Calculated properties

We ran DD-r2SCAN on a Se_O center in monoclinic HfO2 (on the O site with 3 Hf neighbours at a mean 2.08 Å, net spin 1 μB at charge +1 and 0 μB at charge 0) (remark: it has rearranged away from the named sites; one charge is never the lowest (negative U); such values missed their lab check) and found that its relaxation energy (charge +1, from the geometry of charge 0) is 1.04 eV, its Huang Rhys factor (charge +1, from the geometry of charge 0) is 33, its effective phonon energy (charge +1, along the +1/0 configuration coordinate) is 26 meV, its relaxation energy (charge 0, from the geometry of charge +1) is 1.30 eV, its Huang Rhys factor (charge 0, from the geometry of charge +1) is 39 and its effective phonon energy (charge 0, along the +1/0 configuration coordinate) is 28 meV. We ran HSE on interstitial C in beta-Si3N4 (P63/m) (net spin 1 μB at charge +1 and 2 μB at charge 0, in a metastable form at charge 0) (remark: such values missed their lab check) and found that its relaxation energy (charge +1, from the geometry of charge 0) is 1.44 eV, its Huang Rhys factor (charge +1, from the geometry of charge 0) is 17, its effective phonon energy (charge +1, along the +1/0 configuration coordinate) is 81 meV, its effective phonon energy (charge 0, along the +1/0 configuration coordinate) is 46 meV and its emission width at 0 K (hole capture at charge 0) is 0.44 eV.